InAl2P2As (Cm) / LAK / computed E_gap: 2.22 eV
tantalum tungsten molybdenum nitride TaW2MoN4 (P-6m2), (11-20) surface, 7.1 Å film / AM05 / computed E_gap: 0.00 eV
Mg4LaIr2 intermetallic (P42/mnm), (100) surface, 8.4 Å film / HSE06 / computed E_gap: 0.00 eV
Hf2S3Te (Pm), nanosheet, 2 layers / HISS+SOC / computed E_gap: 0.63 eV
NbW4Mo intermetallic (Cmm2), (100) surface, 9.5 Å film / PBEsol / computed E_gap: 0.00 eV
sodium lithium niobium telluride NaLiNb2Te4 (C2/m) / SOGGA / computed E_gap: 0.41 eV
In4AlP3Sb2 (Imm2) / M05-2X / computed E_gap: 2.66 eV
indium gallium aluminum arsenide In2GaAl2As5 (C2), (100) surface, 9.2 Å film / optB88-vdW / computed E_gap: 0.89 eV
zirconium vanadium carbide ZrV3C4 (R-3m), (11-20) surface, 6.0 Å film / r2SCAN+SOC / computed E_gap: 0.00 eV
calcium titanium nitride CaTiN2 (Pmmn), (100) surface, 5.4 Å film / r²SCAN / computed E_gap: 1.89 eV
Mn2Zn5 intermetallic (C2/c), (001) surface, 10.2 Å film / HSE06 (remark: not the ground state) / computed E_gap: 0.00 eV
RuNi4Al5 intermetallic (P4/mmm), (101) surface, 11.4 Å film / r²SCAN / computed E_gap: 0.00 eV